Calculated properties

At the transition-state theory on r2SCAN+rVV10 level, the reaction C6H15OSi* + H* → C6H16OSi at a full inhibitor layer of butyl(dimethylamino)dimethylsilane (bound by SiMe2(nBu)(NMe2) + H* → SiC6H15* + C2H7N; 2.1 per nm²) on a-SiO2 with an OH site density of 4.1 sites/nm² (1.45 nm² cell) (remark: this method missed its lab check on layers' densities and losses; a higher saddle may lie on the way; an unconfirmed saddle; one patch of a glass that a learned potential made; the saddle covers only part of the step; the slab has a lower form; with estimated vibrations) shows a forward Arrhenius activation energy at 250 °C of 2.08 eV, a log10 of the forward Arrhenius prefactor in s⁻¹ at 250 °C of 13.5, a log10[k₊ (s⁻¹)] for the forward reaction at 250 °C of -6.6 and a log10 kr (reverse reaction, kr in s⁻¹) at 250 °C of 11.0.
At the transition-state theory on r2SCAN+rVV10 level, the reaction C5H13O3Si* + H* → C5H14O3Si at a full inhibitor layer of trimethoxy(propyl)silane (bound by Si(nPr)(OMe)3 + H* → SiC5H13O2* + CH4O; 2.0 per nm²) on amorphous TiO2 with 4.1 OH per nm² (1.46 nm² cell) (remark: this method missed its lab check on layers' densities and losses; one patch of a glass that a learned potential made; with estimated vibrations) shows a forward Arrhenius activation energy at 250 °C of 0.71 eV, a log10 of the forward Arrhenius prefactor in s⁻¹ at 250 °C of 13.2, a log10[k₊ (s⁻¹)] for the forward reaction at 250 °C of 6.4, an EA (Arrhenius) for volatile product desorption at 250 °C of 1.91 eV, a log10 of the prefactor of desorption of the gaseous product in s⁻¹ at 250 °C of 20.2 and a 250 °C desorption rate constant of the gaseous product, as log10(k/s⁻¹) of 1.9.
According to transition-state theory on rev-vdW-DF2//r2SCAN+rVV10, the reaction C4H10O3P* + H* → BuPO3H2 at a full inhibitor layer of butylphosphonic acid (bound by BuPO3H2 + OH* → PC4H10O3* + H2O; 3.3 per nm²) on a-HfO2 with an OH site density of 6.7 sites/nm² (1.19 nm² cell) (remark: r2SCAN+rVV10 missed its lab check on layers' densities and losses; an unconfirmed saddle; one patch of a glass that a learned potential made; other bonds change too; with estimated vibrations) has a forward Arrhenius activation energy at 250 °C of 0.66 eV and a log10[k₊ (s⁻¹)] for the forward reaction at 250 °C of 7.5.
At the transition-state theory on rev-vdW-DF2//r2SCAN+rVV10 level, the reaction C2H3O2* → CH3* + CO2 at a full inhibitor layer of acetic acid (bound by AcOH → C2H3O2* + ½ H2; 6.8 per nm²) on clean (0001) surface of cobalt (1.47 nm² cell) (remark: r2SCAN+rVV10 missed its lab check on layers' densities and losses; other bonds change too; with estimated vibrations) shows a forward Arrhenius activation energy at 250 °C of 2.15 eV, a log10[k₊ (s⁻¹)] for the forward reaction at 250 °C of -7.4 and a log10 kr (reverse reaction, kr in s⁻¹) at 250 °C of 5.7.
According to transition-state theory on optB88-vdW//r2SCAN+rVV10, the reaction C5H7O2* + H* → Hacac at a full inhibitor layer of acetylacetone (enol) (bound by Hacac + NH2* → C5H7O2* + NH3; 3.4 per nm²) on amorphous Si3N4, surface groups: 4.3 NH2/nm² + 4.3 NH/nm² (1.16 nm² cell) (remark: r2SCAN+rVV10 missed its lab check on layers' densities and losses; a higher saddle may lie on the way; from a constrained structure, not a true saddle; its edge-sharing tetrahedra may be unusually reactive; one patch of a glass that a learned potential made; the slab has a lower form; with estimated vibrations) has a forward Arrhenius activation energy at 250 °C of 3.80 eV and a log10[k₊ (s⁻¹)] for the forward reaction at 250 °C of -23.2.
At the transition-state theory on optB88-vdW//r2SCAN+rVV10 level, the reaction C4H9S* → C4H9* + S* at a full inhibitor layer of butanethiol (bound by BuSH → C4H9S* + ½ H2; 5.9 per nm²) on clean (110) surface of molybdenum (1.54 nm² cell) (remark: r2SCAN+rVV10 missed its lab check on layers' densities and losses; a structure isn't fully relaxed) shows a forward Arrhenius activation energy at 250 °C of 0.74 eV, a log10[k₊ (s⁻¹)] for the forward reaction at 250 °C of 6.1 and a log10 of the site-normalized forward reaction rate in s⁻¹ at 250 °C, treating the reaction as irreversible of 6.1.
At the transition-state theory on ωB97M-V//r2SCAN+rVV10 level, the reaction C5H9O2* + H* → tBuCOOH at a full inhibitor layer of pivalic acid (bound by tBuCOOH + OH* → C5H9O2* + H2O; 3.6 per nm²) on a-Al2O3 with an OH site density of 7.2 sites/nm² (1.11 nm² cell) (remark: r2SCAN+rVV10 missed its lab check on layers' densities and losses; one patch of a glass that a learned potential made; the slab has a lower form) shows a forward Arrhenius activation energy at 250 °C of 0.93 eV, a log10[k₊ (s⁻¹)] for the forward reaction at 250 °C of 4.5, a log10 kr (reverse reaction, kr in s⁻¹) at 250 °C of 8.6, an EA (Arrhenius) for volatile product desorption at 250 °C of 1.11 eV and a 250 °C desorption rate constant of the gaseous product, as log10(k/s⁻¹) of 7.5.
At the transition-state theory on r2SCAN+rVV10 level, the reaction C4H9O2* + H* → C4H10O2 at a full inhibitor layer of butanal (bound by butanal + H* → C4H9O*; 3.0 per nm²) on hydroxylated m-ZrO2(-111) with 4.5 × 10¹⁴ bridging OH/cm² (1.33 nm² cell) (remark: this method missed its lab check on layers' densities and losses; the reference surface relaxed to a lower form) shows a forward Arrhenius activation energy at 250 °C of 0.89 eV, a log10 of the forward Arrhenius prefactor in s⁻¹ at 250 °C of 12.4, a log10[k₊ (s⁻¹)] for the forward reaction at 250 °C of 3.8, a log10 kr (reverse reaction, kr in s⁻¹) at 250 °C of 11.2, an EA (Arrhenius) for volatile product desorption at 250 °C of 1.75 eV and a log10 of the prefactor of desorption of the gaseous product in s⁻¹ at 250 °C of 18.7.
According to transition-state theory on optB88-vdW//r2SCAN+rVV10, the reaction CH3S* → CH3* + S* at a full inhibitor layer of methanethiol (bound by MeSH → CH3S* + ½ H2; 6.3 per nm²) on bare Ru(0001) (1.57 nm² cell) (remark: r2SCAN+rVV10 missed its lab check on layers' densities and losses) has a forward Arrhenius activation energy at 250 °C of 0.70 eV, a log10[k₊ (s⁻¹)] for the forward reaction at 250 °C of 6.0 and a log10 of the site-normalized forward reaction rate in s⁻¹ at 250 °C, treating the reaction as irreversible of 6.0.
At the transition-state theory on optB88-vdW//r2SCAN+rVV10 level, the reaction C2H5O* → C2H4O + H* at a full inhibitor layer of ethanol (bound by EtOH → C2H5O* + ½ H2; 4.7 per nm²) on bare Cu(111) (1.48 nm² cell) (remark: r2SCAN+rVV10 missed its lab check on layers' densities and losses) shows a forward Arrhenius activation energy at 250 °C of 0.89 eV, a log10[k₊ (s⁻¹)] for the forward reaction at 250 °C of 5.3, a log10 kr (reverse reaction, kr in s⁻¹) at 250 °C of 8.6, an EA (Arrhenius) for volatile product desorption at 250 °C of 0.29 eV and a 250 °C desorption rate constant of the gaseous product, as log10(k/s⁻¹) of 12.9.
According to transition-state theory on r2SCAN+rVV10, the reaction C3H9OSi* + H* → C3H10OSi at a full inhibitor layer of (dimethylamino)trimethylsilane (bound by SiMe3(NMe2) + H* → SiC3H9* + C2H7N; 3.9 per nm²) on a-Ta2O5 with an OH site density of 4.7 sites/nm² (1.27 nm² cell) (remark: this method missed its lab check on layers' densities and losses; one patch of a glass that a learned potential made; the slab has a lower form) has a forward Arrhenius activation energy at 250 °C of 1.11 eV, a log10 of the forward Arrhenius prefactor in s⁻¹ at 250 °C of 12.8, a log10[k₊ (s⁻¹)] for the forward reaction at 250 °C of 2.1, a log10 kr (reverse reaction, kr in s⁻¹) at 250 °C of 7.8, an EA (Arrhenius) for volatile product desorption at 250 °C of 0.85 eV and a log10 of the prefactor of desorption of the gaseous product in s⁻¹ at 250 °C of 19.4.
According to transition-state theory on optB88-vdW//r2SCAN+rVV10, the reaction C2H5O* → C2H4O + H* at a full inhibitor layer of ethanol (bound by EtOH + OH* → C2H5O* + H2O; 3.4 per nm²) on a-MoO3 surface (4.1 OH nm⁻²) representing the native oxide of molybdenum (1.46 nm² cell) (remark: r2SCAN+rVV10 missed its lab check on layers' densities and losses; an upper limit; from a constrained structure, not a true saddle; one patch of a glass that a learned potential made; with estimated vibrations) has a forward Arrhenius activation energy at 250 °C of 1.09 eV and a log10[k₊ (s⁻¹)] for the forward reaction at 250 °C of 3.0.